Q: What does rev-vdW-DF2//r²SCAN+rVV10 give for the reaction HF(g) → F(surface) + 1/2 H2(g) on clean Mo(110) surface after uptake of 3.6 F atoms/nm² (cell area 0.84 nm²) (remark: r2SCAN+rVV10 missed its lab check)?
A: The mean energy of reaction for building up this coverage from zero is -1.37 eV.